Simulation summary

[r2SCAN+rVV10] RbBiTeSe [R3m]: nearest neighbours (Bi–Se) = 3.00 Å, nearest neighbours (Bi–Te) = 3.12 Å, nearest neighbours (Rb–Se) = 3.45 Å
[r2SCAN+rVV10] In3Ga2Bi4 [C2/m, no. 12]: volume = 28.0 Å³/atom
[r2SCAN] Ba3Pd3Au2 [Cmcm, no. 63]: interband ε2 (3 eV) = 9.7, interband ε2 (5 eV) = 4.2
[r2SCAN] CsNaHg2F8 [P-1]: hole mass (along [110]) = 7.2 m_e
[r2SCAN] YRh2Zn [P4/mmm, no. 123]: colour CIELAB (L*) = 76, colour CIELAB (a*) = 0.00, colour CIELAB (b*) = -2, colour CIELAB (C*) = 2
[r2SCAN+rVV10 shifted to the HSE06 gap] RbK3ZnSb2 [P63/mmc, no. 194]: refractive index at long wavelengths = 2.45, electronic permittivity = 6.02, refractive index at 589 nm = 3.20, birefringence at long wavelengths = 0.617, birefringence at 589 nm = 1.463, onset of direct absorption at 1 per μm = 1.91 eV
[r2SCAN+U+rVV10] MnGe3Cl8 [P1, no. 1]: electron effective mass = 0.84 m_e
[r2SCAN shifted to the HSE06 gap] LuRhO3 perovskite: refractive index at 589 nm (along a) = 2.85, refractive index at 589 nm (along b) = 2.68, refractive index at 589 nm (along c) = 2.77